First-principles data

With DD-r2SCAN, we obtain for a Mg substitutional on Zr (MgZr) in monoclinic zirconia (most stable configuration of each charge state) (remark: not checked against measurements) a relaxation volume ΔV_rel of the 0 charge state of 0.6 Å3, a dE_f/dε for biaxial strain in the (001) plane, tension positive, q = 0 of 43 meV/% and a slope of defect formation energy vs. axial tensile strain, uniaxial stress in the [100] direction, q = 0 of -44 meV/%.
With optB88-vdW//rev-vdW-DF2, we obtain for SiClF₃(ads) on NiSi(111) with Ni/Si termination (remark: the same calculation in rev-vdW-DF2 missed its lab check) an adsorption energy ΔE_ads (exothermic negative) of -0.37 eV and a formation energy relative to HF(g), SiH₄(g), HCl(g) and H₂(g) of -5.19 eV.
With r2SCAN, we obtain for an In atom (neighbours O at 2.05, 2.06, 2.16, 2.25 and 2.42 Å; nearest metal Ga at 3.04 Å; 2.44 Å from the defect) at an O vacancy (charge +1; the missing O was bonded to 3 In; nearest metals In at 2.0 Å, In at 2.0 Å, In at 2.4 Å, Ga at 3.2 Å and In at 3.5 Å) in indium gallium oxide (amorphous, 1 In per 1 Ga) (remark: not checked against measurements; a learned potential made the glass; this method's Ga and In couplings were 30 to 70% too small in two measured radicals; the isotropic part lacks core polarization; this form is never the stable one in HSE06) an isotropic hyperfine constant A_iso of ¹¹⁵In of 230 MHz, a weakest principal hyperfine coupling to the indium-115 nucleus of 225 MHz, a middle eigenvalue of the In-115 hyperfine matrix (ordered by magnitude) of 227 MHz and a principal ¹¹⁵In hyperfine coupling constant of greatest magnitude of 240 MHz.
Calculations on the gas-phase reaction MoMeCl5 → MoCl5 + Me with a collision-limit estimate on CCSD(T)//PBE0-D3(BJ) (remark: not checked against measurements) yield an upper-bound log10 k(p→∞) at 200 °C, with k in s⁻¹ of 11.6 and an upper-bound log10 k(p→∞) at 300 °C, with k in s⁻¹ of 12.8.
Calculations on the O vacancy (VO) in tetragonal germanium dioxide (most stable configuration of each charge state) with r2SCAN (remark: not checked against measurements) yield a relaxation volume ΔV_rel of the 0 charge state of 2.2 Å3, a dE_f/dε for biaxial strain in the (001) plane, tension positive, q = 0 of -122 meV/% and a slope of defect formation energy vs. axial tensile strain, uniaxial stress in the [100] direction, q = 0 of -32 meV/%.
Calculations on Ca/Ta co-substituted wurtzite GaN with cation-site fractions of 33.3% Ca and 16.7% Ta (zero external stress, random alloy modelled by one Ga₂₄Ca₁₆Ta₈N₄₈ SQS) with PBEsol (remark: not checked against measurements; functionals disagree widely) yield a piezoelectric coupling coefficient k_t^2 of 9.7 %.
With r2SCAN, we obtain for the (110) facet of cubic InP (indium phosphide) (space group #216) (slab thickness 18.8 Å, 1×1 surface unit cell, geometry optimized, interplanar distance at the cut 2.09 Å, mixed In/P termination on both faces, In at depth 0.65 Å from the uppermost atom) a z − z_bulk (z along the outward surface normal) of -0.43 angstrom, a displacement parallel to the surface from the ideal bulk site of 0.41 angstrom, a net Bader charge of 0.86 e and a shortest In-P interatomic distance of 2.513 angstrom.
Calculations on planar-constrained hexagonal h-ZnO with 16.7% of the cations replaced by Mg (in-plane lattice fixed to that of wurtzite (0001) at -2% biaxial strain, one Zn₄₀Mg₈O₄₈ special quasirandom structure) with r2SCAN+rVV10 yield a V per cation of 22.26 Å3, a lattice parameter ratio c/a of 1.618 and a mean biaxial stress (tension positive) of -22.0 GPa.
Calculations on the nitrogen-on-oxygen substitutional defect in amorphous indium-gallium-zinc oxide (In:Ga:Zn molar ratio of 3:2:1) (at an O site originally bonded to Ga at 1.88 Å, Zn at 2.15 Å, In at 2.17 Å, Ga at 2.25 Å) with r2SCAN (remark: a learned potential made the glass; not checked against measurements, and a related check on crystals missed; a single hole may be bound too weakly; one site in one model) yield an effective electron–electron correlation energy U of 0.34 eV.
Calculations on cyclo[CH2CH2CH2CH2CH2CH2] adsorbed on W(110) with r2SCAN+rVV10//rev-vdW-DF2 (remark: the same calculation in rev-vdW-DF2 missed its lab check on binding energies) yield a ΔG_ads (harmonic approximation, 200 °C, 10 Pa) of 0.30 eV, a ΔG_ads (harmonic approximation, 300 °C, 10 Pa) of 0.52 eV and a ΔG_ads (harmonic approximation, 400 °C, 10 Pa) of 0.75 eV.
With RPBE, we obtain for phosphorus atom replacing iridium at the Σ3 [1-10](112) symmetric tilt grain boundary in IrAl of CsCl type (Γ = 1/0.88 atoms/nm²) (remark: not checked against measurements) a ΔW_sep per solute atom (Rice-Wang), solute at the most stable site of either fracture surface, negative for embrittlement of -3.41 eV.
With DD-r2SCAN, we obtain for Mo on Ga's site in wurtzite GaN (space group P63mc) (net spin 0 μB at charge +3 and 1 μB at charge +2) (remark: such values missed their lab check) a classical (Franck-Condon) emission energy for radiative electron capture at charge +3 of 2.03 eV, a vertical optical transition energy for electron ionization at q = +2 of 3.32 eV, a photon energy of vertical emission on hole capture at charge +2, if radiative of 0.37 eV and a vertical excitation energy from the VBM to the defect level, initial charge state +3 of 1.66 eV.
With r2SCAN, we obtain for Al at the coincidence-site interface joining Cu(001) to TiN(001) (A = 0.83 nm² per solute, coincidence lattice of 13:9 surface meshes, azimuthal rotation 33.7°, TiN strained by 1.5% and 1.5%) (remark: not checked against measurements; an idealized interface, with no sites tried inside the TiN) a surface segregation energy E_seg^surf relative to substitution in bulk Cu, solute on the TiN fracture surface (negative if bound) of 1.69 eV.
Calculations on the jump of one solute Cu atom into a neighboring Al vacancy in cubic Al (aluminum) (space group #225) (jump distance 2.83 Å, fractional displacement (0, 0.5, 0.5)) with RPBE (remark: not checked against measurements) yield an energy barrier E_b of 0.47 eV.
Calculations on Ca on Si's site in 4H-SiC (space group P63mc) (in its lowest form at each charge) with HSE06 (remark: the spin is unsure; not checked against measurements) yield a lowest principal elastic dipole moment at charge 0 (positive sign: defect expands the lattice) of 16.4 eV, a P_2 (q = 0), elastic dipole tensor eigenvalue with P_1 ≤ P_2 ≤ P_3 (positive for expansion) of 20.9 eV and a largest principal value of the elastic dipole tensor in charge state 0 (positive for lattice expansion) of 21.0 eV.
Calculations on the jump of one host Pd atom into a neighboring Pd vacancy in hexagonal Pd₂Si (palladium silicide) (space group #189) (2.97 Å hop from the Pd 3f site to a symmetry-equivalent site, Δr = (0.26, -0.26, 0) in fractional coordinates) with RPBE (remark: not checked against measurements; the crystal distorts easily, so it may depend on the cell; may depend on the cell's size) yield an energy barrier E_b of 2.15 eV.
With B2GP-PLYP-D3(BJ)//ωB97X-D3(BJ), we obtain for the gas-phase dissociative ionization e⁻ + GeMe3(dmae) → GeMe2(dmae) + CH3⁺ + 2 e⁻ (dmae: 2-dimethylaminoethoxo) (remark: not checked against measurements) a 0 K thermochemical limit for the reaction of 13.05 eV.
Calculations on CCHCC(ads) → CHC(ads) + C2(ads) on mixed-terminated (Al/Co) CoAl(110) with RPBE//rev-vdW-DF2 yield an activation energy (E_a) relative to the adsorbed reactant state of 1.32 eV.
Calculations on the band of the rock of SiH3 bonded to Ge (4 modes per cell) at the reacting site after the step Si2H6(g) → SiH3* + SiH3* (at the two atoms of one dimer (bare Ge and bare Ge)) on Si(001)-(2×1):H surface (termination intact outside the sites involved) (lateral cell size 2.4 nm²) with PBEsol (remark: the product may have lower forms) yield a harmonic freq. (intensity-weighted avg.) of 477 1/cm.
Calculations on the bond-breaking step that turns adsorbed CH₃CHNCH₃ into adsorbed CH₃CNCH₃ plus hydrogen adatom on Al/Ni-terminated NiAl(110) with rev-vdW-DF2 yield a d_TS(C-H), breaking bond of 1.58 angstrom, a modulus of the imaginary harmonic frequency of the transition structure on a rigid slab of 752 1/cm, a net adsorbate charge at the transition state from Bader analysis of -1.01 e and a zero-point vibrational energy correction to the forward reaction barrier of -0.14 eV.
With HSE06, we obtain for a P interstitial defect (Pᵢ) in tetragonal GeSi₃ (space group #115) (chemically ordered alloy) (remark: a lower state may be missing; a charge may not be stable; this method missed its lab check) a (1+/0) level relative to the valence band maximum of 0.46 eV, a (1+/0) level's depth below the conduction band minimum of 0.46 eV, a (0/1−) level relative to the valence band maximum of 0.54 eV and a (0/1−) level's depth below the conduction band minimum of 0.38 eV.
With r2SCAN+rVV10, we obtain for P42/nmc-phase Hf₀.₅Zr₀.₅O₂ whose cation sites are 6.25% B and whose O sites are 1.56% vacant, the vacancies compensating the dopant (zero external stress, random alloy modelled by one Hf₁₅Zr₁₅B₂O₆₃ SQS) (remark: not checked against measurements; the tetragonal cell is distorted, and is tetragonal only on average) an average ion-clamped dielectric constant ε_∞ of 4.77.
With RPBE + dilute-defect thermodynamics, we obtain for a native Ca interstitial (Caᵢ) in orthorhombic CaSi (calcium monosilicide) (space group #63) (in an interstitial hole (non-split), lowest formation energy among the sites found) (remark: not checked against measurements) an apparent activation energy of defect formation at 300 °C in the perfectly stoichiometric compound of 3.74 eV, an Arrhenius formation energy at 300 °C in Ca-rich material (0.2 at.% excess Ca) of 2.51 eV and an Arrhenius formation energy at 300 °C in Si-rich material (0.2 at.% excess Si) of 4.73 eV.
Calculations on the reaction Ir(MeCp)(chd)* → Ir(MeCp)* + chd* on Ir(211) (chd: 1,3-cyclohexadiene) with rev-vdW-DF2 (remark: this method puts whole depositions too far uphill) yield an energy change of the surface reaction, each species adsorbed on its own of -1.46 eV.
Calculations on the gas-phase ion-pair formation e⁻ + HfCl3(NMe2) → HfCl3⁺ + NMe2⁻ + e⁻ with CCSD(T)//ωB97X-D3(BJ) (remark: not checked against measurements) yield a 0 K thermochemical limit for the reaction of 11.57 eV.
With r2SCAN+rVV10, we obtain for the reaction NMe3 → C3H8N* + H* (by C-H scission, on the surface's metal atoms; NMe3 = trimethylamine) on bare (100) face of TiN (lateral cell area: 1.16 nm²) a QTAIM charge of the reacting Ti atom at the transition state of 1.83 e, a QTAIM charge of the reacting C atom at the transition state of 0.07 e and a QTAIM charge of the reacting H atom at the transition state of -0.23 e.
Calculations on the reaction Ru(CO)3(tmm·H)* + H2 → Ru(CO)2(tmm·H)(H2)* + CO on a-Ta₂O₅ (4.7 OH/nm²) after the reaction O-H* + Ru(tmm)(CO)₃ → O-Ru(CO)₃(tmm·H)* (lateral cell area: 1.27 nm²) with rev-vdW-DF2//r2SCAN+rVV10 (remark: not checked against measurements; one patch of a glass that a learned potential made; the slab has a lower form) yield an E(adsorbed products) − E(separated reactants) of 0.78 eV, a reaction energy to the fully separated products, referenced to the separated reactants of 1.05 eV and a gaseous product desorption energy of 0.26 eV.
With ωB97X-D3(BJ), we obtain for the gas-phase abstraction Ir(MeCp)(chd) + Cl → Ir(cyclo[C(CH2)CHCHCHCH])(chd) + HCl (chd: 1,3-cyclohexadiene) a charge on Ir in the first product from Hirshfeld population analysis of 0.16 e, a Cl–H internuclear separation for the new bond in the second-listed product of 1.28 angstrom, a Cl–H Mayer bond order in the second product (new bond) of 0.99 and a Hirshfeld charge at the Cl center of the second product of -0.13 e.
Calculations on a Si atom (bonded to 1 O at 1.66 Å, 2 Si at 2.36 to 2.60 Å and 1 Ge at 2.40 Å; 1.4 Å from the defect's centre; 0.8 Å into the Si0.75Ge0.25 from the interface) at an O vacancy (charge 0; 0.3 Å into the Si0.75Ge0.25 from the interface) in a stack of SiO₂ on Si₀.₇₅Ge₀.₂₅(001) biaxially strained to the Si lattice constant with PBEsol ΔSCF on HSE06 geometries (remark: atoms' shifts narrowly missed their lab check; one small model of the interface; the alloy is an ordered stand-in; the frozen core made Si's shifts 12% too large in test molecules) yield a Si 2p BE shift vs. the same atom without the defect of -0.57 eV, a Si 2p core-level shift in the initial-state approximation, with respect to the same atom in the absence of the defect of -0.09 eV and a final-state (screening) contribution to the Si 2p binding energy shift relative to the same atom in the defect-free structure of -0.48 eV.
Calculations on an O atom (neighbours Ga at 1.84 Å (which has 4 O), Ga at 1.86 Å (4 O), In at 2.18 Å (5 O)) in non-crystalline InGaZnO₄ formed by cooling at 270 kelvin per picosecond (quenched sample no. 4, free of defects, convolved with a 1 eV broadening function, energies calibrated on the observed peak of ZnO) with r2SCAN with half a core hole (remark: not checked against measurements; a learned potential made the glass) yield a peak photoabsorption cross section in the single-peaked O K-edge spectrum of 1.23 Mb.
Calculations on perovskite SrTiO3 ((001) film clamped to the lattice of CaRuO3, space group I4cm, pseudocubic axes a ≤ b, single domain at 0 K and fixed strain) with r2SCAN+rVV10 with PBEsol's Born charges and ε∞ (remark: this method missed its lab check; the cell is polar, so this may be a frozen ferroelectric's response; r2SCAN+rVV10 missed a lab check of how strain shifts anatase's soft mode; omits the quantum motion that keeps real SrTiO3 non-polar) yield a field-induced polarization perpendicular to the film at 1 MV/cm, for the softer field polarity of 6.29 μC cm⁻² and an out-of-plane W_st at 1 MV/cm (softer field polarity) of 3.44 J/cm³.
With CCSD(T)//PBE0-D3(BJ), we obtain for the gas-phase reaction Sc(nPr)3 → ScH(nPr)2 + propene (remark: not checked against measurements) a molar enthalpy of reaction, Δ_rH_m, at 298 K of 108.2 kJ mol⁻¹.